Calculations on InGaTe2 (I4cm) with PET-MAD-S 1.6 (machine-learned potential) (remark: doubtful: it includes the strain energy of another functional's geometry) yield a formation energy of -0.4 eV atom⁻¹. With DFT-PBEsol, we obtain for L10 NiFe (under biaxial strain of +1% in the (001) plane, other dimensions fixed) a calculated E$_{gap}$ of 0.0 eV.